Mo2NbSe8V (space group No. 25)
functional: r2SCAN+D3(BJ)
ν_VRH: 0.243

FeNi4Pd6Ru (space group No. 12)
functional: r²SCAN
ν_VRH: 0.317
aggregate compressional wave velocity VP: 5.337 km/s
polycrystalline transverse sound velocity: 2.764 km/s
Debye temperature from elastic wave velocities: 388.2 K

PdRh2Se4 (space group No. 227)
functional: PBEsol
ν_VRH: 0.407

Ga2Se5 (space group No. 12)
functional: r2SCAN+D3(BJ)
remark: doubtful
ν_VRH: 0.222

CSnTi3 (space group No. 221)
functional: vdW-DF-cx
ν_VRH: 0.379
aggregate compressional wave velocity VP: 5.917 km/s
polycrystalline transverse sound velocity: 2.612 km/s
Debye temperature from elastic wave velocities: 355.8 K

Au4InSr (space group No. 216)
functional: WC
ν_VRH: 0.407

BIr6Sc2 (space group No. 225)
functional: r²SCAN
ν_VRH: 0.271
aggregate compressional wave velocity VP: 5.343 km/s
polycrystalline transverse sound velocity: 2.995 km/s
Debye temperature from elastic wave velocities: 409.1 K

Pt12W (space group No. 204)
functional: PBEsol
ν_VRH: 0.375
aggregate compressional wave velocity VP: 4.177 km/s
polycrystalline transverse sound velocity: 1.868 km/s
Debye temperature from elastic wave velocities: 251.4 K